First-principles data

formula; space group; case; theory; remark; result
SrCaRu2SiGe; P4mm; -; r²SCAN; -; "lattice constant a 4.315 Å; lattice constant c 6.955 Å; density 5.522 g/cm³; mean distance to the nearest neighbour 2.637 Å; mean distance from Ge to its 4 nearest neighbours 2.494 Å; mean distance from Si to its 4 nearest neighbours 2.392 Å"
GaAl6Sb7; R3m; -; HSE; doubtful: it includes the strain energy of another functional's geometry; energy of formation -0.3 eV/atom
Sc2Ni2Ge; Immm; +3% biaxial strain in the (010) plane; GGA-PBEsol; -; lowest optical phonon at the zone centre (negative if imaginary) 111.5 cm⁻¹
ZrTi2Si6; C222; -; PET-MAD-S 1.6 (machine-learned potential); -; lowest optical phonon at the zone centre (negative if imaginary) 141.1 cm⁻¹
NbTiC; P4/nmm; -; r²SCAN; -; volume 14 Å³/atom
LaW2Si2C; P4/mmm; -; r²SCAN; -; density of states within about 0.4 eV of the Fermi level 0.394 states/eV per atom
Sr2Ca2Cd2P2BiSb; Cm; -; r²SCAN; without LO-TO splitting; top optical phonon 258 cm-1
Zn4SiGeO8; F-43m; -; MACE-MPA-0 (machine-learned potential); -; volume 10 Å³/atom